rock-salt TiN, strained +4.5% in shear between [001] and [110] by GGA-PBE -> density of states within about 0.2 eV of the Fermi level 0.426 states/eV per atom, mean Fermi velocity 6.916 10⁵ m/s, energy relative to the unstrained cell 9.938 meV/atom, shear stress 7.400 GPa
LaYOsMg (space group #216) by GGA-PBE -> density of states within about 0.2 eV of the Fermi level 0.743 states/eV per atom, mean Fermi velocity 4.220 10⁵ m/s, shear modulus (Hill average) 18.11 GPa, Young's modulus (Hill average) 50.23 GPa, elastic constant C11 104.1 GPa, elastic constant C12 58.99 GPa
NaCl-type CeN by TPSS -> density of states within about 0.2 eV of the Fermi level 1.200 states/eV per atom, mean Fermi velocity 2.334 10⁵ m/s
Ta6AgAl (space group #200), +1.5% (001) biaxial strain by GGA-PBE -> density of states within about 0.2 eV of the Fermi level 1.375 states/eV per atom